Task: estimate the hybrid DFT (HSE06) result for Mo3Nb [Cmcm].
Answer: computed energy gap 0.0 eV

Task: estimate the hybrid DFT (HSE06) result for HfTa2VC2 [Pm].
Answer: computed energy gap 0.0 eV